Calculated properties

At the transition-state theory with Eckart tunneling on PBE0-D3(BJ)//ωB97X-D3(BJ) level, the gas-phase reaction HfI4 + Si(OOH)(OSiH3)3 → Hf(OOSi(OSiH3)3)I3 + HI (second reactant: a molecular model of a hydroperoxide; surface modeled: silica) (remark: not checked against measurements; another of the model's groups binds in the highest saddle, which may lie too low; overstated, as the saddle lies below the reactants) shows a log10 rate constant (cm3 molecule-1 s-1, 100 °C, high-P limit) of -13.6, a log10 rate constant (cm3 molecule-1 s-1, 200 °C, high-P limit) of -14.3, a log10 rate constant (cm3 molecule-1 s-1, 300 °C, high-P limit) of -14.7 and a log10 rate constant (cm3 molecule-1 s-1, 400 °C, high-P limit) of -15.0. At the r2SCAN+rVV10//rev-vdW-DF2 level, the elementary step CH2CCHC(CH2)O* + * → CH2CCHCCH2* + O* on Mo(111) (remark: the same calculation in rev-vdW-DF2 missed its lab check) shows a barrier height from the adsorbed reactant to the transition state of 1.01 eV. At the HSE06 on r2SCAN geometries level, an O atom (bonded to 2 In and 1 Ga; 3.83 Å from the defect) at an O vacancy (charge 0; the missing O was bonded to 2 In and 2 Zn; nearest metals In at 1.4 Å, Zn at 2.0 Å, Zn at 2.0 Å, Zn at 3.3 Å and Ga at 3.3 Å) in non-crystalline InGaZnO4 formed by cooling at 270 kelvin per picosecond (remark: such values missed their lab check; a learned potential made the glass; the structure isn't a minimum in HSE06; includes a lasting rearrangement of the glass) shows a ¹⁷O quadrupole coupling constant (C_Q) of 5.56 MHz. At the optB88-vdW//rev-vdW-DF2 level, NO/Ir(211) (1.09 nm² surface supercell) shows an average binding energy per adsorbate at 12.8 per nm², with negative meaning bound of -1.94 eV, an average binding energy per adsorbate at 13.7 per nm², with negative meaning bound of -1.83 eV, an average binding energy per adsorbate at 14.6 per nm², with negative meaning bound of -1.72 eV and an average binding energy per adsorbate at 16.4 per nm², with negative meaning bound of -1.53 eV. According to transition-state theory on HSE06-D3(BJ)//r2SCAN+rVV10, the reaction N-H* + PH2(tBu) → N-PH2* + isobutane (PH2(tBu) = (tert-butyl)phosphine) on a-Si2N2O (NH2: 1.7 nm⁻², OH: 3.4 nm⁻², NH: 3.4 nm⁻²) (1.18 nm² periodic slab, gas held at 10 Pa) (remark: r2SCAN+rVV10 missed its lab check on sticking probabilities; its edge-sharing tetrahedra may be unusually reactive; one patch of a glass that a learned potential made; the slab has a lower form; with estimated vibrations) has a log10(r_net / s⁻¹) per site at 150 °C, competing reactions neglected of -31.7, a log10(r_net / s⁻¹) per site at 250 °C, competing reactions neglected of -25.7, a log10(r_net / s⁻¹) per site at 350 °C, competing reactions neglected of -21.7 and a log10(r_net / s⁻¹) per site at 450 °C, competing reactions neglected of -18.7. According to DFT-LDA, Ni-doped polar orthorhombic HfO2 (Pca2₁) with Ni on 6.25% of cation sites and charge-compensating vacancies on 3.12% of O sites (zero stress, one Hf30Ni2O62 special quasirandom structure (SQS)) (remark: not checked against measurements; the gap is narrow, which makes responses unsure) has a Hill average of the bulk modulus, KH of 225 GPa and a VRH shear modulus of 103 GPa. According to ωB97M-V//ωB97X-D3(BJ), gaseous In(NMe2)3 (name: tris(dimethylamido)indium) has a N 2p character of the orbital vacated on vertical ionization of 76 %, a H 1s character of the orbital vacated on vertical ionization of 18 % and an RMS radius of the orbital vacated by vertical ionization of 1.9 Å. At the DFT (PBEsol) level, the band of the antisymmetric Ge-H stretch of GeH3 bonded to Si (4 modes per cell) at the reacting site after the step Ge2H6(g) → GeH3* + GeH3* (at the two atoms of one dimer (bare Si and bare Si)) on otherwise H-covered Si0.25Ge0.75(001)-2×1 (2.5 nm² cell) (remark: the product may have lower forms) shows an average bond length for the stretching mode of 1.538 Å. At the transition-state theory on ωB97M-V//PBE0-D3(BJ) level, the gas-phase reaction SiH3(OtBu) → SiH3(OH) + Me2C=CH2 (remark: not checked against measurements) shows a lg(k∞/s⁻¹) at T = 200 °C of -12.0, a lg(k∞/s⁻¹) at T = 300 °C of -7.5 and a lg(k∞/s⁻¹) at T = 400 °C of -4.4. At the r2SCAN + T-matrix and Boltzmann transport level, Al on In's site in wurtzite InN (P63mc) (neutral, 1e20 defects/cm³, averaged over directions) (remark: this method missed its lab check) shows a reduction in lattice thermal conductivity at 300 K of 45 % and an additional thermal resistivity at 300 K of 6.9 m K/kW. At the PBEsol ΔSCF on r2SCAN+rVV10 geometries level, a Si atom (in SiH3; bonded to 3 H, and to O of the surface) of reacted Si2H6 (split into SiH3 (on O) and SiH3 (on Zr)) on clean monoclinic ZrO2(-111) surface (0.75 nm⁻² coverage) (remark: not checked against measurements; other products may be lower) shows a ΔEB(Si 2p3/2) relative to Si coordinated by 3 H and one Si in Si2H6 gas of -0.52 eV. According to transition-state theory on r2SCAN+rVV10, the reaction S-S + HF → S-F + H-S of one molecule with one S-S bond in amorphous phase of GeS2 (at one 2.06 Å bond picked for a low transition state, with the attacked S bonded to 2 S, and the leaving S to 1 S and 1 Ge at an angle of 96° to the bond) (remark: not checked against measurements; a learned potential made the glass; other bonds change too; no tunnelling or back reaction) has a lg A at 25 °C (prefactor A in s⁻¹, incl. ZPVE contribution) of 12.4, an intrinsic rate constant at 400 °C with the molecule in place at the bond (log10 of the value in s⁻¹) of -4.4, a log10(r/s⁻¹) for the per-bond rate r at 400 °C and an equilibrium gas pressure of 1 bar of -8.0, a lg A at 400 °C (prefactor A in s⁻¹, incl. ZPVE contribution) of 11.8, an intrinsic rate constant at 900 °C with the molecule in place at the bond (log10 of the value in s⁻¹) of 2.3 and a log10(r/s⁻¹) for the per-bond rate r at 900 °C and an equilibrium gas pressure of 1 bar of -2.1. According to scalar-relativistic PBE0, the F + Y system (two neutral atoms in free space) (lowest electronic state obtained, classical binary collision, repulsive part of the potential only, energy in the centre-of-mass frame) (remark: not checked against measurements) has a cross section for momentum transfer at an energy of 100 eV of 2.73 Å², a cross section for momentum transfer at an energy of 300 eV of 1.67 Å², a cross section for momentum transfer at an energy of 1000 eV of 0.834 Å² and a cross section for momentum transfer at an energy of 3000 eV of 0.374 Å². According to HSE06-D3(BJ)//r2SCAN+rVV10, the reaction O-H* + Mo(MeCp)(CO)2(NO) → O-Mo(CO)2(NO)* + MeCpH (Mo(MeCp)(CO)2(NO) = dicarbonyl(methylcyclopentadienyl)(nitrosyl)molybdenum) at a full inhibitor layer of aniline (bound by aniline + OH* → C6H6N* + H2O; 4.5 per nm²), less one molecule per cell, on amorphous Al2O3 surface with an OH density of 7.2 nm⁻² (1.11 nm² surface unit cell) (remark: not checked against measurements; from a constrained structure, not a true saddle; one patch of a glass that a learned potential made; the slab has a lower form) has a transition-state level, with the zero of energy at the separated reactants of 4.32 eV, an ETS − EIS, with the adsorbed state as initial state (IS) of 4.99 eV and a ΔETS, inhibited minus uninhibited surface, each at its best site of 4.11 eV. At the RPBE on r2SCAN+rVV10 geometries level, one W atom on free-standing monolayer 1H-MoS2 with a vacancy of one Mo and three of its S neighbours (cut from the upper face) (remark: the same calculation in r2SCAN+rVV10 missed its lab check) shows an E_ads at the most favorable site, referenced to the isolated atom, positive for binding of 8.49 eV, a relative energy of the permeation transition state (reference: isolated atom) of -8.12 eV, an energy change from an adatom on the pristine sheet to the most stable site of -7.19 eV and an energy of the penetration transition state referenced to the adatom on the pristine sheet of -6.82 eV. According to DFT (r2SCAN), F on O's site in a stack of monoclinic HfO2(001) between Ti3AlC(001) electrodes (2.7 Å from the electrode's outer plane at interface 1, at a site bonded to 2 Hf + 1 Ti, 7.5×10¹³ per cm²) (remark: one site in one model; the defect moves or rebonds away from this site) has an electrons donated by the defect to the electrode (Bader) of 0.10, a d(F–Hf), shortest bond of the F atom of 2.07 Å and a fluorine Bader charge of -0.84 e. At the optB88-vdW//r2SCAN+rVV10 level, MoOCl4 adsorbed on a full inhibitor layer of ethanol (bound by EtOH → C2H5O* + ½ H2; 6.7 per nm²), less one molecule per cell, on bare TiN(100) surface (1.78 nm² surface unit cell) (remark: not checked against measurements) shows an adsorption energy of the intact molecule, negative when bound of -2.47 eV. According to HSE06 on r2SCAN geometries, an O atom (bonded to 2 In and 1 Ga at 1.83 to 2.07 Å) in amorphous In-Ga oxide (In:Ga = 3:1) (defect-free, quenched sample 4) (remark: such values missed their lab check; a learned potential made the glass) has a ¹⁷O quadrupole coupling constant (C_Q) of 5.80 MHz. According to DFT (r2SCAN), an O atom (bonded to 4 Zn; 3.17 Å from the defect) at interstitial H (charge -1; as a hydroxyl; nearest metals In at 2.3 Å, Zn at 2.4 Å, Zn at 2.6 Å, In at 2.7 Å and Zn at 2.7 Å) in amorphous ternary oxide containing indium and zinc in a mole ratio of 1 to 3 (remark: not checked against measurements; a learned potential made the glass; it may ionize in a larger cell; metals trap two of the electrons, and in HSE06 such forms are almost never as stable as charge +1; without the cell's charged background, about 0.2 eV higher per unit of positive charge; with the core hole its sign may differ) has an initial-state O 1s core-level binding energy shift relative to the O average in the defect-free film of 0.59 eV and an initial-state O 1s core-level shift (CLS) from the same atom's binding energy in the pristine structure of 0.18 eV. At the r2SCAN with HSE06 band edges level, Sc-site Fe (Fe_Sc) in ordered Sc0.125Al0.875N (Cm) (alloy with ordered site occupancies) (remark: a charge may not be stable; the carriers may be the host's own; this method missed its lab check) shows a highest stable charge q of 3 e. According to B2GP-PLYP-D3(BJ)//ωB97X-D3(BJ), the gas-phase ion-pair formation e⁻ + nBuNH2 → NH2CH2CH2⁺ (rearranged) + C2H5⁻ + e⁻ (parent molecule: butylamine) (remark: not checked against measurements) has a thermodynamic threshold energy at 0 K of 9.17 eV. According to DFT (r2SCAN), a B interstitial defect (B_i) in zincblende CdS (F-43m) has a boron Bader net charge at a total defect charge of +3 of 1.74 e, a boron Bader net charge at a total defect charge of +1 of 0.82 e and a boron Bader net charge at a total defect charge of 0 of 0.52 e. At the hybrid DFT (HSE06) level, an Al interstitial defect (Al_i) in B20 RuSi (remark: a lower state may be missing; a further charge may be stable; this method missed its lab check) shows a highest stable charge q of 3 e and a lowest charge state that is stable of 0.00 e. According to r2SCAN on r2SCAN+rVV10 geometries, a C atom (bonded to H, 2 C and Ru; one of 3 alike) of intact adsorbed (2,4-dimethylpentadienyl)(ethylcyclopentadienyl)ruthenium on clean (110) surface of tungsten (0.88 nm⁻² coverage) (remark: partly dissociated, with a bond stretched by over 18%) has a net Bader charge of the carbon atom in the ground state of -0.08 e, a q_Bader(C) with the core hole (hole charge included) of -1.24 e, an increase in the adsorbate's Bader electron population with the core hole (an overestimate of the charge transfer) of 0.87 and a range of initial-state C 1s core-level shifts among like atoms (max − min) of 0.27 eV. At the r2SCAN+rVV10 level, one Ir atom on free-standing monolayer 1T-PtS2 with one S vacancy in the upper face (where it lands from above) shows a q_Bader(Ir) of 0.18 e, a local magnetic moment on the Ir atom from Hirshfeld partitioning of 0.99 μB, a total spin magnetic moment of 1 μB and a nearest-neighbour Ir–Pt distance of 2.50 Å. According to rev-vdW-DF2//r2SCAN+rVV10, the etch step (*O)3Si(OH) + HF(g) → (*O)3SiF + H2O(g) (HF replacing OH, with a neighbouring group of the surface as the proton's relay) on amorphous SiO2 surface with an OH density of 4.1 nm⁻² (initial d(Si–O) = 1.60, 1.63, 1.64, 1.64 Å at one Si site, 1.45 nm² supercell) (remark: r2SCAN+rVV10 missed its lab check on barriers; one patch of a glass that a learned potential made; one site of one small amorphous model; the surface is metastable, as it has a lower form) has a forward activation barrier starting from the adsorbed reactant of 1.40 eV, a relative energy of the transition state, with the separated reactants as zero of 0.87 eV and an Ea,rev (from the adsorbed products) of 1.29 eV. According to ωB97M-V/SMD//B3LYP-D4 with 12 explicit outer waters and a learned potential's vibrations, the aqueous conversion of [Co(C2H7NO)(H2O)4]³⁺ (octahedral, singlet, ligand bound by 1 alcohol OH and 1 amine N, protonated at coordinated alcohol O) to [Co(C2H7NO)(H2O)5]³⁺ (octahedral, singlet, ligand bound by 1 amine N, protonated at alcohol O) (balanced by liquid water; ligand, in any protonation state: ethanolamine) (remark: not checked against measurements; unsure by about 10 kJ/mol) has a ΔG° at 25 °C of 24.0 kJ mol⁻¹. At the ωB97M-V/SMD//B3LYP-D4 level, the aqueous cleavage of the Si-H bond of Si(OSiH3)3-H (a cluster model of silicon's native oxide) by water (helped by H3PO4) (3 additional explicit water molecules, 1 M etchant, associative mechanism) (remark: this method missed its lab check; the change with temperature is unreliable) shows a ΔG‡(80 °C, largest rise from reactants or any earlier minimum) of 125.6 kJ mol⁻¹, a log10(k_Eyring/s⁻¹) per bond at 80 °C with 1 mol/L etchant of -5.7, a ΔG‡(160 °C, largest rise from reactants or any earlier minimum) of 142.8 kJ mol⁻¹ and a log10(k_Eyring/s⁻¹) per bond at 160 °C with 1 mol/L etchant of -4.3. At the PBE0-D3(BJ) level, the gas-phase reaction GaMe2(Me-amd) → GaMe(Me-amd) + Me (Me-amd: N,N'-dimethylacetamidinato) shows a Ga-C bond distance to the departing ligand in the reactant complex of 1.962 Å, a sum of Wiberg-Mayer bond orders to the leaving ligand of 0.86, a k_rel (relaxed force constant) of the bond undergoing dissociation of 230 N/m, a Bader fragment charge of the leaving ligand before dissociation of -0.44 e and a vertical electronic dissociation energy (unrelaxed fragments) of 365 kJ mol⁻¹. At the DFT (r2SCAN) level, the complex formed by a substitutional In dopant and an O interstitial defect (In_Si–O_i) in Si-I (q = +1) (remark: such values missed their lab check; one k-point can split like atoms by about 0.3 eV; the frozen core may make Si's shifts 10 to 20% too large) shows an initial-state Si 2p core-level shift (CLS) in binding energy vs. pristine bulk, mean over 2 atoms 3.7 Å from the defect centre of 0.08 eV, an initial-state Si 2p core-level shift (CLS) in binding energy vs. pristine bulk, mean over 2 atoms 4.1 Å from the defect centre of 0.37 eV, an initial-state Si 2p core-level shift (CLS) in binding energy vs. pristine bulk, mean over 2 atoms 4.6 Å from the defect centre of 0.19 eV, an initial-state ΔBE(Si 2p) vs. defect-free crystal (single atom at r = 4.7 Å from defect center) of 0.27 eV, an initial-state ΔBE(Si 2p) vs. defect-free crystal (single atom at r = 4.9 Å from defect center) of 0.51 eV and an initial-state Si 2p core-level shift (CLS) in binding energy vs. pristine bulk, mean over 2 atoms 5.2 Å from the defect centre of 0.39 eV. At the HSE06-D3//r2SCAN+rVV10 level, CF4 on clean anatase TiO2(101) (undissociated, 0.86 molecules/nm²) (remark: not checked against measurements) shows an energy of adsorption, negative when adsorption is favorable of -0.22 eV. At the ωB97M-V//ωB97X-D3(BJ) level, the dipolar dissociation (DD) channel e⁻ + Y(SH)3 → [SH]⁻ + [Y(SH)2]⁺ + e⁻ (gas phase) (remark: not checked against measurements) shows a thermodynamic threshold energy at 0 K of 8.05 eV.